Relaxed structures from a DFT study of C on Al's site next to Y on Al's site in Al2O3 (R-3c)

They can include metastable forms, forms that only their symmetry keeps from distorting, and reference structures, such as a clean host or a free molecule. Many lattices were held, and may come from another functional. Learned potentials proposed many of the starting structures, and made any amorphous part.

A supercell with the defect (74 Al, 1 C, 114 O and 1 Y atoms, charge +2, net moment 1 μB), relaxed in HSE06:
190
Lattice="4.7596 10.9917 -4.3321 7.1393 -9.6178 -4.3321 -11.8989 -1.374 -4.3321" pbc="T T T"
Al -0.013 -0.02 -11.102
Al 0.023 -2.749 -10.623
Al -2.382 1.385 -10.598
Al 2.368 1.373 -10.59
O -0.71 -1.284 -9.859
O -3.138 -5.397 -9.751
O -3.122 -2.89 -9.786
O 1.475 -0.019 -9.752
O -0.907 4.172 -9.782
O -3.097 5.406 -9.755
O -0.907 -4.122 -9.721
O 1.659 -2.877 -9.749
O 4.03 -1.271 -9.744
O -3.3 0.031 -9.735
O 6.204 -0.004 -9.74
O -0.741 1.277 -9.722
O 4.017 1.258 -9.747
O -3.103 2.853 -9.703
O 1.654 2.876 -9.75
Al -4.805 -5.498 -8.91
Al 0.021 -5.528 -8.887
Al -2.388 -1.413 -8.916
Al 2.404 -1.408 -8.907
Al 7.125 -1.374 -8.903
Al -4.811 2.741 -8.908
Al 4.762 2.738 -8.905
Al 0.014 2.796 -8.918
Al -2.378 6.893 -8.917
Al -2.445 -4.248 -8.475
Al 0.082 -0.06 -8.5
Al -4.852 -0.039 -8.489
Al -4.761 -8.232 -8.401
Al 2.4 -4.142 -8.435
Al 4.746 -0.001 -8.412
Al 9.512 0.003 -8.392
Al 2.406 4.117 -8.416
Al -2.38 4.184 -8.445
Al -4.754 8.241 -8.428
O -1.469 -2.846 -7.847
O -3.893 -1.375 -7.718
O -1.437 -0.459 -7.714
O -3.848 -9.617 -7.57
O -1.661 -8.363 -7.575
O -6.414 -8.343 -7.572
O 0.736 -6.787 -7.575
O -4.028 -6.726 -7.58
O -6.215 -5.457 -7.581
O -1.45 -5.532 -7.586
O 3.307 -5.505 -7.573
O 0.766 -4.292 -7.575
O 5.479 -4.222 -7.582
O 3.107 -2.656 -7.579
O -6.45 -2.627 -7.595
O 7.841 -2.631 -7.598
O 0.949 -1.424 -7.571
O 5.668 -1.376 -7.587
O 10.44 -1.387 -7.6
O -6.473 -0.13 -7.595
O 3.091 -0.118 -7.576
O 7.859 -0.104 -7.577
O -4.309 1.472 -7.613
O 0.697 1.48 -7.573
O 5.474 1.488 -7.603
O 10.239 1.501 -7.591
O 3.295 2.739 -7.58
O -6.283 2.791 -7.559
O 8.059 2.76 -7.586
O -1.333 2.958 -7.615
O -4.018 3.99 -7.565
O 5.481 4.008 -7.588
O 0.797 4.055 -7.57
O -6.411 5.611 -7.577
O 3.134 5.617 -7.575
O -1.631 5.662 -7.609
O -3.841 6.861 -7.591
O 0.953 6.913 -7.624
O -6.399 8.128 -7.617
O -1.696 8.154 -7.576
O -4.043 9.728 -7.582
O -4.012 -4.183 -7.549
Y -2.332 1.212 -7.025
Al -4.787 -2.649 -6.851
Al 0.062 -2.829 -6.8
Al 9.478 -2.723 -6.776
Al 7.122 1.393 -6.761
Al 0.013 5.515 -6.752
Al -7.118 -6.854 -6.743
Al -2.382 -6.878 -6.735
Al 2.389 -6.885 -6.741
Al 4.751 -2.745 -6.747
Al -7.148 1.376 -6.748
Al 2.354 1.372 -6.741
Al -4.755 5.484 -6.745
Al 4.771 5.47 -6.711
Al -2.416 9.625 -6.712
Al 0.01 -5.529 -6.253
Al 4.752 -5.482 -6.25
Al -4.737 -5.45 -6.259
Al -7.166 -1.365 -6.273
Al 2.366 -1.364 -6.262
Al 7.115 -1.364 -6.265
Al -9.517 2.748 -6.257
Al 4.729 2.741 -6.269
Al -2.387 6.866 -6.262
Al 7.147 6.863 -6.254
Al 2.37 -9.63 -6.213
Al -4.793 2.742 -6.239
Al 0.028 2.797 -6.242
Al 2.392 6.878 -6.221
O 6.353 0.119 -5.462
O 6.37 2.635 -5.457
O 4.022 -9.731 -5.403
O 1.653 -8.132 -5.422
O 6.407 -8.116 -5.395
O -0.92 -6.871 -5.406
O 3.833 -6.875 -5.426
O -3.081 -5.563 -5.42
O 1.651 -5.606 -5.407
O 6.397 -5.6 -5.398
O -0.717 -3.979 -5.43
O 4.015 -4.005 -5.413
O -5.402 -3.928 -5.412
O -8.06 -2.745 -5.425
O 1.374 -2.708 -5.401
O 6.202 -2.737 -5.412
O -2.997 -2.531 -5.414
O -10.252 -1.49 -5.417
O -5.456 -1.491 -5.424
O 4.001 -1.492 -5.421
C -2.349 -1.414 -5.372
O -7.877 0.107 -5.41
O 1.604 0.104 -5.411
O -5.679 1.337 -5.398
O -10.444 1.386 -5.398
O 3.801 1.369 -5.421
O -7.869 2.63 -5.404
O 1.651 2.643 -5.403
O -5.489 4.225 -5.408
O 4.017 4.238 -5.415
O -0.731 4.256 -5.408
O -3.297 5.482 -5.425
O 1.457 5.514 -5.417
O 6.215 5.5 -5.409
O -0.725 6.771 -5.443
O 4.038 6.761 -5.409
O 1.65 8.36 -5.407
O 6.406 8.355 -5.439
O 3.833 9.626 -5.405
O -1.052 -1.415 -5.344
O -2.993 -0.303 -5.316
O -0.882 1.415 -5.306
O -3.161 2.582 -5.327
Al 4.754 -8.234 -4.566
Al 2.383 -4.13 -4.57
Al -9.528 -0.002 -4.568
Al 4.712 -0.006 -4.592
Al -2.386 4.124 -4.572
Al 2.372 4.133 -4.568
Al 4.766 8.25 -4.579
Al -2.306 -4.175 -4.513
Al -4.845 -0.035 -4.493
Al 0.028 0.096 -4.475
Al 2.376 -6.864 -4.086
Al 4.736 -2.74 -4.102
Al -7.164 1.365 -4.088
Al 2.385 1.396 -4.082
Al -0.016 5.499 -4.096
Al 4.736 5.512 -4.075
Al 0.04 -2.811 -4.009
Al -4.849 -2.749 -4.02
Al -2.327 1.47 -4.003
O 3.082 -2.857 -3.265
O 0.686 -1.258 -3.276
O 3.265 -0.005 -3.256
O -4.011 1.209 -3.272
O 3.121 -5.384 -3.241
O 0.935 -4.155 -3.238
O -1.622 -2.853 -3.225
O -4.048 -1.3 -3.225
O -6.233 -0.011 -3.232
O -1.471 0.031 -3.208
O 0.748 1.275 -3.199
O -1.628 2.906 -3.208
O 3.099 2.874 -3.242
O 0.92 4.134 -3.246
O 3.091 5.407 -3.232
Al 2.362 -1.373 -2.412
Al 0.017 2.776 -2.371
Al -2.382 -1.366 -2.341
Al -0.008 0.02 -1.87
